{"compound": "low-density amorphous structure of InGaZnO4 at 4.75 grams per cubic centimetre", "system": "O atom (bonded to 2 In and 1 Ga at 1.81 to 2.20 Å), defect-free, melt-quenched sample 2", "method": "r2SCAN with semicore states", "remark": "such values missed their lab check; a learned potential made the glass", "quadrupole coupling C_Q of ¹⁷O [MHz]": 4.41}